{"formula": "trigonal V2SSe2", "sg": "P-3m1, No. 164", "case": "at p = 2 GPa", "xc": "PBE+D3(BJ)", "largest spin moment on one atom [μB]": 1.748}